acetylacetone (enol) adsorbed on α-cristobalite SiO2(101) with 4.9 NH2 per nm², coverage 0.61 per nm², intact; RPBE-D3//r2SCAN+rVV10 (remark: not checked against measurements; the surface is metastable, as it has a lower form); adsorption energy (negative if bound): -0.63 eV
SiH₄ on Si-terminated tetragonal WSi₂(112) with 16.9 preadsorbed F atoms per nm², 1.24 nm² cell; optB88-vdW//rev-vdW-DF2 (remark: the same calculation in rev-vdW-DF2 missed its lab check on clean surfaces; the surface itself rearranges; the layer has a lower arrangement that the search missed; may include a further rebuilding of the surface); adsorption energy E_ads (negative = bound): -0.30 eV; adsorption energy relative to that on the clean surface (positive = destabilized): -0.02 eV
MoO2(acac)2 adsorbed on Mo(110) precovered with 5.7 CH3 per nm², 1.75 nm² cell, acac: acetylacetonate; r2SCAN+rVV10//rev-vdW-DF2 (remark: the same calculation in rev-vdW-DF2 missed its lab check on clean surfaces); adsorption energy E_ads (negative = bound): -4.33 eV
Hf(NMe2)4 adsorbed on fluorinated anatase TiO2(101), with 5.2 terminal F and 5.2 bridging F per nm², coverage 0.86 per nm², intact; rev-vdW-DF2//r2SCAN+rVV10 (remark: not checked against measurements; its spin isn't that in which it was relaxed; the gap nearly closes, so it's sensitive to the cell and method; at best metastable, as a reacted form is lower in r2SCAN+rVV10); adsorption energy (negative if bound): -1.74 eV
CH₃(ads) on Ir(211) (1.6 CH3C5H4/nm² preadsorbed), 1.82 nm² cell; RPBE//rev-vdW-DF2 (remark: the same calculation in rev-vdW-DF2 missed its lab check on clean surfaces); adsorption energy E_ads (negative = bound): -2.03 eV
CH₃CHCH₂ surface species on C54-TiSi₂(131) with Si and Ti in the outermost layer (axis lengths a < b < c); rev-vdW-DF2 (remark: this method missed its lab check); adsorption energy E_ads (negative = bound): -1.30 eV; formation energy referenced to gas-phase CH₄ and H₂: 1.54 eV
EtOH adsorbed on GaAs(110), with one OH on each top Ga and one H on each top As, coverage 0.74 per nm², intact; RPBE-D3//r2SCAN+rVV10 (remark: not checked against measurements; the surface is metastable, as it has a lower form); adsorption energy (negative if bound): -0.73 eV
CH₃ on Al-terminated RuAl(100) with 1.9 preadsorbed PF₃ per nm², 1.07 nm² cell; RPBE//rev-vdW-DF2 (remark: the same calculation in rev-vdW-DF2 missed its lab check on clean surfaces); adsorption energy E_ads (negative = bound): -1.82 eV; adsorption energy relative to that on the clean surface (positive = destabilized): 0.21 eV
CH₃CH(CH₃)OH adsorbed on CH₂CHCHCH₂-precovered Ru(0001) with 2.0 CH₂CHCHCH₂ per nm², 1.02 nm² cell; r2SCAN+rVV10//rev-vdW-DF2 (remark: the same calculation in rev-vdW-DF2 missed its lab check on clean surfaces); adsorption energy E_ads (negative = bound): -0.83 eV; adsorption energy relative to that on the clean surface (positive = destabilized): 0.27 eV
MeOH adsorbed on bare 4H-SiC(11-20), coverage 0.93 per nm², intact; ωB97M-V//r2SCAN+rVV10 (remark: the same calculation in r2SCAN+rVV10 missed its lab check; at best metastable, as a reacted form is lower in r2SCAN+rVV10); adsorption energy (negative if bound): -1.79 eV
AlH₃(N(CH₃)₃) on Al/Ni-terminated NiAl(110) with 2.1 PF₃ nm⁻² preadsorbed, 0.94 nm² cell; optB88-vdW//rev-vdW-DF2 (remark: the same calculation in rev-vdW-DF2 missed its lab check on clean surfaces); adsorption energy E_ads (negative = bound): -2.08 eV; adsorption energy relative to that on the clean surface (positive = destabilized): -0.25 eV
CH₃CHNCH₃ adsorbed on CoSi₂(110) exposing both Co and Si atoms; RPBE//rev-vdW-DF2 (remark: the same calculation in rev-vdW-DF2 missed its lab check); adsorption energy E_ads (negative = bound): -0.61 eV; formation energy (gas-phase references: CH₄, NH₃, H₂): 3.20 eV
Pt(MeCp)Me3 adsorbed on aminated monoclinic HfO2(001), with 3.8 bridging NH2 and 3.8 bridging OH per nm², coverage 0.95 per nm², intact; RPBE-D3//r2SCAN+rVV10 (remark: not checked against measurements; the surface is metastable, as it has a lower form); adsorption energy (negative if bound): -0.79 eV
Al(C2H5)3 adsorbed on Al/Sc-terminated Al3Sc(111) precovered with 2.5 (MeCp) per nm², 2.03 nm² cell; optB88-vdW//rev-vdW-DF2 (remark: the same calculation in rev-vdW-DF2 missed its lab check on clean surfaces; the surface itself rearranges; may include a further rebuilding of the surface); adsorption energy E_ads (negative = bound): -1.07 eV
ZrCl₄ adsorbed on a bare GaSb(110) slab, coverage 0.63 per nm², intact; r2SCAN+rVV10 (remark: this method missed its lab check); adsorption energy (negative if bound): -1.04 eV
Hf(NEtMe)4 adsorbed on bare MgO(100), coverage 0.71 per nm², intact; ωB97M-V//r2SCAN+rVV10 (remark: not checked against measurements); adsorption energy (negative if bound): -1.95 eV
F adatom on Si-terminated PtSi(011) (axes b < a < c) at an Pt precoverage of 12.7 nm⁻², 1.58 nm² cell; RPBE//rev-vdW-DF2 (remark: the same calculation in rev-vdW-DF2 missed its lab check on clean surfaces; the surface itself rearranges; the layer has a lower arrangement that the search missed; the layer is metastable); adsorption energy E_ads (negative = bound): -4.74 eV
HNMe2 adsorbed on bare NiO(100), coverage 0.73 per nm², intact; rev-vdW-DF2//r2SCAN+rVV10 (remark: not checked against measurements; no Hubbard U); adsorption energy (negative if bound): -1.24 eV